First-principles data

Compound	Space group	Case	Functional	Remark	Result
ZnIn15O24	R-3	-	r2SCAN	-	E_form -1.8 eV atom⁻¹
Sc2Te2Se	Fddd	interstitial Cu	r2SCAN+rVV10	in a cell of 20 atoms	ΔV_rel(Cu_i) -0.7 Å^3